Calculated properties

- CdB4Sn (Pmmm, no. 47), Al dopant on a Cd site, on 1 of 4 sublattice sites: r2SCAN+rVV10 mean density of states in a window of roughly ±0.4 eV centred on E_F 0.254 states/eV per atom
- Sc4Ir7Si6 (Im-3m, no. 229), Ti dopant on a Sc site, on 1 of 8 sublattice sites: optB88-vdW mean density of states in a window of roughly ±0.4 eV centred on E_F 0.437 states/eV per atom
- CaY2Te2Se2 (P2/m, no. 10), Bi dopant on a Se site, on 1 of 8 sublattice sites: PBE (remark: doubtful: it includes the strain energy of another functional's geometry) ΔE_sub 3.4 eV
- InGa3Se4 (P3m1, no. 156), neutral vacancy on the In sublattice, calculated in a cell of 32 atoms: PBE0 theoretical largest eigenvalue gap in the neighborhood of the Fermi level 0.223 eV, theoretical highest occupied to lowest unoccupied eigenvalue gap 0.000 eV, highest spin moment of any atom 0.231 Bohr magnetons
- Pt3S2Se4 (P3m1, no. 156), Cl dopant on a S site (site 1 of 2), on 1 of 8 sublattice sites: r2SCAN+D3(BJ) mean density of states in a window of roughly ±0.4 eV centred on E_F 0.199 states/eV per atom
- TaMo3Se8, 2D form: r2SCAN mean density of states in a window of roughly ±0.4 eV centred on E_F 0.317 states/eV per atom
- TiCoNi2Al2 (Amm2), (010) surface, 6.2 Å film: SevenNet-l3i5 (machine-learned potential) surface energy 1.6 J m⁻²
- Nb2MoCN2(11-20) surface (P-6m2, no. 187), 4.4-Å-thick slab: PBE electron work function 3.9 eV
- ZrTi3O8 (Pm, no. 6), neutral vacancy on the O sublattice (site 8 of 8), pure-element reservoirs, 24-atom supercell: SevenNet-l3i5 (machine-learned potential) E_f 5.8 eV
- InGaAsP (Pmm2): r2SCAN theoretical largest eigenvalue gap in the neighborhood of the Fermi level 0.826 eV, theoretical highest occupied to lowest unoccupied eigenvalue gap 0.826 eV
- Hf2CSn MAX phase (P6_3/mmc, no. 194), neutral vacancy on the Hf sublattice, pure-element reservoirs, 32-atom supercell: r2SCAN+rVV10 (remark: doubtful: it includes the strain energy of another functional's geometry) E_f 4.0 eV
- CuCo2S4 (I41/amd), Bi substituting for Cu, 1 in 4: PBEsol ΔE_sub 1.9 eV
- Mg3ZnO4 (R-3m): HSE06@PBE theoretical largest eigenvalue gap in the neighborhood of the Fermi level 4.928 eV, theoretical highest occupied to lowest unoccupied eigenvalue gap 4.928 eV
- B2 LaZn, Al dopant on a Zn site, on 1 of 16 sublattice sites: r2SCAN ΔE_sub -0.1 eV
- AlBN2 (P-6m2, no. 187): LDA cell volume per atom 11 A^3/atom
- K2PtF6 (P-3m1): PBE theoretical E_g 2.5 eV